Within transition-state theory on rev-vdW-DF2//r2SCAN+rVV10, the reaction MoCl5 → MoCl5* (between the inhibitors) at a full inhibitor layer of benzenethiol (bound by PhSH → C6H5S* + ½ H2; 2.8 per nm²) on clean (100)-oriented TiN surface (1.78 nm² cell, gas at 10 Pa) (remark: not checked against measurements; a lower path may exist; from a constrained structure, not a true saddle; the inhibitors move aside, over an unknown barrier; the top may be a constrained point on the way into the layer; with estimated vibrations) is found to have a log10 of the rate constant of the reaction from the adsorbed state in s⁻¹ (400 °C) of -0.7.
The reaction HfCl4 → HfCl3* + Cl* at a full inhibitor layer of benzoic acid (bound by PhCOOH + OH* → C7H5O2* + H2O; 5.0 per nm²), less one molecule per cell, on a-HfO2 with a surface OH coverage of 6.7 per nm² (1.19 nm² cell, gas at 10 Pa) was studied in transition-state theory on optB88-vdW//r2SCAN+rVV10 (remark: not checked against measurements; from a constrained structure, not a true saddle; one patch of a glass that a learned potential made; the top may be a constrained point on the way into the layer; with estimated vibrations), where its log10 of the rate constant of the reaction from the adsorbed state in s⁻¹ (250 °C) equals 4.3.
The reaction Hf(NMe2)4 → Hf(NMe2)3* + NMe2* (Hf(NMe2)4 = tetrakis(dimethylamido)hafnium) at a full inhibitor layer of butanethiol (bound by BuSH → C4H9S* + ½ H2; 6.1 per nm²) on bare W(110) (1.48 nm² cell, gas at 10 Pa) was studied in transition-state theory on optB88-vdW//r2SCAN+rVV10 (remark: not checked against measurements; from a constrained structure, not a true saddle; with estimated vibrations), where its log10 of the rate constant of the reaction from the adsorbed state in s⁻¹ (250 °C) equals -77.2.
The reaction [C6H17N2Si]* + Ru(acac)2(CO)2 → [C6H17N2Si]Ru(acac)2(CO)* + CO (Ru(acac)2(CO)2 = bis(acetylacetonato)dicarbonylruthenium) at a full inhibitor layer of bis(dimethylamino)dimethylsilane (bound by SiMe2(NMe2)2 → SiC6H17N2* + ½ H2; 1.9 per nm²) on clean ruthenium (0001) surface (1.57 nm² cell, gas at 10 Pa) was studied in transition-state theory on rev-vdW-DF2//r2SCAN+rVV10 (remark: not checked against measurements; from a constrained structure, not a true saddle; with estimated vibrations), where its log10 of the rate constant of the reaction from the adsorbed state in s⁻¹ (250 °C) equals -7.4.
Within transition-state theory on rev-vdW-DF2//r2SCAN+rVV10, the reaction CoCp(CO)2 → Co(C5H5)(CO)* + CO* (CoCp(CO)2 = dicarbonyl(cyclopentadienyl)cobalt) at a full inhibitor layer of acetic acid (bound by AcOH → C2H3O2* + ½ H2; 6.7 per nm²), less one molecule per cell, on bare Cu(111) (1.48 nm² cell, gas at 10 Pa) (remark: not checked against measurements; the inhibitors move aside, over an unknown barrier; with estimated vibrations) is found to have a log10 of the rate constant of the reaction from the adsorbed state in s⁻¹ (250 °C) of -6.2.
The reaction Si(OH)(OtBu)3 → C12H27O4Si* + H* (by O-H scission; Si(OH)(OtBu)3 = tris(tert-butoxy)(hydroxy)silane) at a full inhibitor layer of (dimethylamino)trimethylsilane (bound by SiMe3(NMe2) + H* → SiC3H9* + C2H7N; 2.8 per nm²), less one molecule per cell, on amorphous SiO2 with 4.1 OH per nm² (1.45 nm² cell, gas at 10 Pa) was studied in transition-state theory on HSE06-D3(BJ)//r2SCAN+rVV10 (remark: not checked against measurements; one patch of a glass that a learned potential made; the slab has a lower form; with estimated vibrations), where its log10 of the rate constant of the reaction from the adsorbed state in s⁻¹ (250 °C) equals -4.7.